Computed values

| Crystal | Space group | Theory | Ga 4s partial density of states at the Fermi level per eV per Ga atom | Ga 4p partial density of states at the Fermi level per eV per Ga atom | Al 3p partial density of states at the Fermi level per eV per Al atom |
|---|---|---|---|---|---|
| MgGaAl₂ | P4/mmm | DFT (r2SCAN) | 0.077 | 0.27 | 0.25 |